Computed values

| crystal | case | theory | remark | result |
|---|---|---|---|---|
| acac-release step SiH3OC(CH3)(CHC(CH3)(O))* ⟶ acac* + SiH3* at the Ir(211) surface | acac: acetylacetonate | harmonic transition-state theory on optB88-vdW//rev-vdW-DF2 | the same calculation in rev-vdW-DF2 missed its lab check on barriers; the path may rise further; the barrier may be far too high, as the path may not begin at the reactant's lowest pose; it probably has a faster way to split; only an estimate, as no saddle converged; a reactant or product has no intact minimum; further bonds break past the saddle | log10 of the reaction probability per collision from the gas (300 °C) 0.0 |
| AlH(CH3)2* dissociation to Al(CH3)2* + H* over Cu-precovered (21.9 nm⁻²), Al-terminated θ-CuAl2(001) | in-plane cell area 1.46 nm² | harmonic transition-state theory on optB88-vdW//rev-vdW-DF2 | the same calculation in rev-vdW-DF2 missed its lab check on clean surfaces' barriers; the layer has a lower arrangement that the search missed; the barrier may be too high, as the path starts above the reactants' lowest state; the surface itself rearranges; counts from the reactant's rearranged layer; the layer is metastable | log10 of the reaction probability per collision from the gas (300 °C) 0.0 |
| reaction SiH3N(CH3)2* → N(CH3)2* + SiH3* on Si-terminated IrSi(011) (axes b < a < c) precovered with 3.8 PF3 per nm² | in-plane cell area 1.57 nm² | harmonic transition-state theory on RPBE//rev-vdW-DF2 | only an estimate, as no saddle converged; may be too fast, as any rise to the separated fragments isn't counted | log10 of the reaction probability per collision from the gas (300 °C, if the layer doesn't block it) -24.0 |
| surface reaction N2H4(ad) → NH2NH(ad) + H(ad) on ethylbenzene-modified Ru(0001) (1.3 molecules nm⁻²) | 1.59 nm² cell, PhEt: ethylbenzene | harmonic transition-state theory on rev-vdW-DF2 | this method missed its lab check on clean surfaces' barriers; any barrier to entering the layer is left out | log10 of the reaction probability per collision from the gas (300 °C, if the layer doesn't block it) 0.0 |
| Si2H6(ads) → SiH3SiH2(ads) + H(ads) on tetragonal MoSi2(112) (Si termination, Si precoverage 16.9 nm⁻²) | in-plane cell area 1.24 nm² | harmonic transition-state theory on RPBE//rev-vdW-DF2 | the layer has a lower arrangement that the search missed; the surface itself rearranges; counts from the reactant's rearranged layer | log10 of the reaction probability per collision from the gas (300 °C) -9.2 |
| MoOCl4* dissociation to MoOCl3* + Cl* on Si/Mo(110) with 10.7 Si atoms/nm² | in-plane cell area 1.12 nm² | harmonic transition-state theory on RPBE//rev-vdW-DF2 | may be too fast, as any rise to the separated fragments isn't counted | log10 of the reaction probability per collision from the gas (300 °C) 0.0 |
| dissociation of adsorbed O2 into 2 adsorbed O atoms on Rh(111) at an EtCp coverage of 1.9 nm⁻² | in-plane cell area 1.57 nm² | harmonic transition-state theory on RPBE//rev-vdW-DF2 | any barrier to entering the layer is left out | log10 of the reaction probability per collision from the gas (300 °C, if the layer doesn't block it) 0.0 |
| loss of one H atom from adsorbed N2H4 to the Hf/N-terminated HfN(100) surface, leaving NH2NH* and H* | - | harmonic transition-state theory on optB88-vdW//rev-vdW-DF2 | the same calculation in rev-vdW-DF2 missed its lab check on barriers; the barrier may be too low, as DFT didn't follow the whole path | log10 of the reaction probability per collision from the gas (300 °C) 0.0 |
| the reaction cyclo[CH(SiI3)CHCHCHCH]* → cyclo[CH(SiI2)CHCHCHCH]* + I* on Si-terminated NbSi2(10-12) | - | harmonic transition-state theory on RPBE//rev-vdW-DF2 | the surface itself rearranges; the barrier may be too low, as DFT didn't follow the whole path | log10 of the reaction probability per collision from the gas (300 °C) -15.6 |
| bond cleavage in TiI4* giving TiI3* + I* on Si-terminated C54-TiSi2(111) after preadsorption of 10.3 Cl atoms nm⁻² | in-plane cell area 1.36 nm² | harmonic transition-state theory on r2SCAN+rVV10//rev-vdW-DF2 | the same calculation in rev-vdW-DF2 missed its lab check on clean surfaces' barriers; the layer has a lower arrangement that the search missed; the surface itself rearranges; counts from the reactant's rearranged layer; the top may be too high, as its layer is in a higher form than the reactant's; may include a further rebuilding of the surface; may be too fast, as any rise to the separated fragments isn't counted | log10 of the reaction probability per collision from the gas (300 °C, if the layer doesn't block it) -13.4 |
| Cl abstraction from adsorbed SiCl3OC(CH3)(CHC(CH3)(O)), giving SiCl2OC(CH3)(CHC(CH3)(O))* + Cl*, on Ni/Si-terminated NiSi(111) | - | harmonic transition-state theory on r2SCAN+rVV10//rev-vdW-DF2 | the same calculation in rev-vdW-DF2 missed its lab check on barriers; the saddle is mainly another motion than the bond's breaking | log10 of the reaction probability per collision from the gas (300 °C) 0.0 |
| the reaction AlH2(Me-amd)* → AlH2* + Me-amd* on Al/Ir-terminated IrAl(110) | Me-amd: N,N'-dimethylacetamidinate | harmonic transition-state theory on RPBE//rev-vdW-DF2 | the barrier may be far too high, as the path may not begin at the reactant's lowest pose; DFT didn't follow the whole path | log10 of the reaction probability per collision from the gas (300 °C) -2.4 |
| the reaction AlF2I* → AlFI* + F* on Al/Rh-terminated RhAl(110) | - | harmonic transition-state theory on rev-vdW-DF2 | this method missed its lab check on barriers | log10 of the reaction probability per collision from the gas (300 °C) 0.0 |
| reaction Ni(CO)4* → Ni(CO)3* + CO* on Al/Ni-terminated NiAl(110) precovered with 2.1 C2H5 per nm² | in-plane cell area 0.94 nm² | harmonic transition-state theory on rev-vdW-DF2 | this method missed its lab check on clean surfaces' barriers; no saddle was found on the path; may be too fast, as any rise to the separated fragments isn't counted | log10 of the reaction probability per collision from the gas (300 °C, if the layer doesn't block it) 0.0 |